Task: estimate the PBEsol+D3(BJ) result for a Zn-on-Al substitution (Zn_Al) in AlCu3 [P21/m] (25% Zn doping).
Answer: average DOS within approximately ±0.4 eV of the Fermi level 0.272 states/eV per atom

Q: What does PBE give for neutral interstitial C (C_i) in TiN [P63/mmc] (supercell of 36 atoms)?
A: The average DOS within approximately ±0.4 eV of the Fermi level is 0.355 states/eV per atom.

Q: What does r2SCAN give for HfWS2Te2 [P3m1]?
A: The average DOS within approximately ±0.4 eV of the Fermi level is 0.369 states/eV per atom.

Q: What does PBEsol give for a Ga-on-Si substitution (Ga_Si) in CrB-type CaSi [Cmcm] (1/16 substitution)?
A: The average DOS within approximately ±0.4 eV of the Fermi level is 0.415 states/eV per atom.

Task: estimate the PBEsol result for PdNiPt2Si4 [Pm].
Answer: average DOS within approximately ±0.4 eV of the Fermi level 0.273 states/eV per atom and E_mix (ref. PtNiSi2 and PtPdSi2, both Pm) 2.577 meV/atom

Task: estimate the PBE result for neutral antisite Ni on the Si sublattice (Ni_Si) (site 3 of 4) in Ni3PtSi4 [Pmc21] (supercell of 32 atoms).
Answer: average DOS within approximately ±0.4 eV of the Fermi level 0.360 states/eV per atom

Q: What does PBE give for a neutral missing W atom (v_W) in δ-WN (supercell of 36 atoms)?
A: The average DOS within approximately ±0.4 eV of the Fermi level is 0.439 states/eV per atom.

Q: What does RPBE give for Bi substituting for W (next to 2 Ta and 6 W) in Ta2W3Mo [Cmm2] (16.7% Bi)?
A: The average DOS within approximately ±0.4 eV of the Fermi level is 0.649 states/eV per atom.